{"formula": "the reaction CH3NC(CH3)NCH2* → CH3NC(CH3)NCH* + H* on Ru(10-15)", "xc": "harmonic transition-state theory on RPBE//rev-vdW-DF2", "log₁₀ of the forward rate constant kf (s⁻¹) at 200 °C": 0.7, "log₁₀ of the forward rate constant kf (s⁻¹) at 300 °C": 2.8, "log₁₀ of the forward rate constant kf (s⁻¹) at 400 °C": 4.2, "log₁₀(k_−1/s⁻¹), reverse step, per site with θ = 1 for each reacting adsorbate, T = 300 °C": 5.7, "log10 of the reactive sticking probability at 300 °C": 0.0}